Compound & Space group & System & Theory & Remark & Result & experimental value \\
\hline
Mg$_{2}$Sb$_{2}$Sr & P-3m1 & under biaxial strain of +1% in the (0001) plane & r2SCAN & - & energy relative to the unstrained cell 1.722 meV/atom; mean in-plane stress, positive in tension 0.916 GPa & - \\
InNaSe$_{2}$ & R-3m & under biaxial strain of -3.6% in the (0001) plane & PBEsol & - & strain normal to the (0001) plane 2.600 % & - \\
double perovskite Cs$_{2}$F$_{6}$InNa & - & - & PET-OMAD-S (machine-learned potential) & - & bulk modulus 37 GPa & - \\
AgCoO$_{2}$ & P6$_{3}$/mmc & using the AgInO$_{2}$ cell parameters & PBEsol & doubtful & density of states within about 0.2 eV of the Fermi level 0.359 states/eV per atom & - \\
As$_{2}$CaZn$_{2}$ & P-3m1 & - & PBEsol & without LO-TO splitting & highest zone-center phonon 215 cm⁻¹ & - \\
rock salt AgCl & Fm-3m & P = 4 GPa & PET-OMAD-S (machine-learned potential) & - & shear modulus (Hill average) 7.67 GPa; Young's modulus (Hill average) 22.26 GPa; elastic constant C11 113.6 GPa; elastic constant C12 55.96 GPa; elastic constant C44 1.74 GPa; Poisson's ratio (Hill average) 0.451 & AgCl (Fm-3m) at ambient pressure: Young's modulus = 20 GPa, C11 = 60.1 GPa (single crystal, 293 K, ultrasonic), C12 = 36.2 GPa (single crystal, 293 K, ultrasonic), C44 = 6.2 GPa (295 K); AgCl (cerargyrite, Fm-3m) at ambient pressure: Poisson's ratio = 0.41; AgCl (rock salt, Fm-3m) at ambient pressure: shear modulus = 8.1 GPa (300 K, Hill average of single-crystal constants, ultrasonic pulse) \\
CrB-type BV & - & - & BLYP & - & theoretical band gap 0.00 eV & band gap = 0 eV (metallic, no gap) \\
NNbTa & P3m1 & - & AM05 & - & volume 13.3 Å³ per atom & - \\